Simulation summary

With DD-PBE0 on HSE06 geometries, we obtain for a tin–gold defect pair (Sn_Si–Au_Si) in Si (charge +1, spin 1, about C3v symmetry, nucleus: Si with 4 Si at 2.36 to 2.37 Å, 5.73 Å from the atom with the most spin, mean of 3 alike) (remark: the ground state is unsure; the isotropic part lacks core polarization) an A_iso(²⁹Si) of -5.18 MHz and a ²⁹Si anisotropic HFCC A_aniso (A∥ = A_iso + 2A_aniso) of -1.62 MHz.
With PBEsol on HSE06 geometries, we obtain for a carbon–titanium defect pair (C_i–Ti_Si) in 4H-SiC (4H polytype, charge -1, spin 1/2, on the quasi-cubic site of Si, about Cs symmetry, nucleus: Si with 4 C at 1.71 to 1.87 Å, 1.71 Å from the atom with the most spin) (remark: the isotropic part lacks core polarization) an A_iso(²⁹Si) of 16.6 MHz and a ²⁹Si anisotropic HFCC A_aniso (A∥ = A_iso + 2A_aniso) of 0.48 MHz.